Computed values

Crystal; System; Theory; Remark; Average reaction energy from zero to this coverage [eV]
HBr-modified wurtzite ZnO(10-10) (0.7 molecules/nm² adsorbed on the clean surface); reaction HBr(g) → HBr(surface, split or whole), 1.34 nm² cell; HSE06//r2SCAN+rVV10; not checked against measurements; -2.20